Computed values

crystal & system & theory & remark & excess specific resistance relative to the clean boundary [fΩ m²] & ASR (area-specific resistance) [fΩ m²] & mean reflection coefficient for electrons [%] & area-normalized Landauer conductance [×10¹⁵ S/m²] \\
\hline
P_Ru at the Σ5(210)[001] STGB in RuAl (CsCl structure) & GB solute coverage = 2.51 atoms nm⁻² & PBEsol + Landauer transport & the same calculation in r2SCAN missed its lab check on pure metals' clean boundaries; the solute changed the boundary's structure; may not be converged & 0.81 & 2.51 & 77.1 & 0.3075 \\